Simulation summary

B4PAs2Sb (Cm), Te(As) (site 1 of 2), 1 in 12 by r2SCAN+SOC (remark: doubtful: it includes the strain energy of another functional's geometry) -> substitution energy 2.61 eV
Y3RuAl3Sn2 (P-62m) by r2SCAN -> formation energy -0.76 eV/atom